Q: What does PET-OMAD-S (machine-learned potential) give for Hf1 N4 Nb3 (No. 187)?
A: The compression modulus is 278 GPa.

Task: estimate the PET-OMAD-S (machine-learned potential) result for LuCu2Li (Fm-3m).
Answer: compression modulus 68 GPa

Q: What does Stillinger-Weber (force field) give for Hg4STe2Se (Pmm2)?
A: The compression modulus is 49 GPa.

Q: What does SevenNet-l3i5 (machine-learned potential) give for ordered Cs0.5Li0.5TaO3 (No. 123)?
A: The compression modulus is 183 GPa.

Task: estimate the MACE-MPA-0 (machine-learned potential) result for HgZnS2 (R3m) (on the lattice of CdZnS2).
Answer: compression modulus 62 GPa

Task: estimate the DFT (PBEsol) result for ZrHfO4 (P-4m2).
Answer: compression modulus 199 GPa

Q: What does SevenNet-l3i5 (machine-learned potential) give for Fe2 Ni5 Pt1 (No. 123)?
A: The compression modulus is 180 GPa.

Q: What does PET-OMat-S (machine-learned potential) give for MgFeSe2 (Cm)?
A: The compression modulus is 49 GPa.

Q: What does SevenNet-l3i5 (machine-learned potential) give for F1 Nb4 O5 Tl1 (No. 123)?
A: The compression modulus is 118 GPa.

Task: estimate the PET-MAD-S 1.6+D3(BJ) (machine-learned potential) result for Al2ScInN4 (R3m).
Answer: compression modulus 235 GPa

Task: estimate the MACE-MPA-0 (machine-learned potential) result for Co1 P1 Zr1 (No. 216).
Answer: compression modulus 192 GPa

Task: estimate the DFT (PBEsol) result for B1 indium monoarsenide.
Answer: compression modulus 73 GPa
In the lab, it shows a bulk modulus of 40.6 GPa (rock-salt, high-pressure phase, extrapolated to zero pressure, EDXD).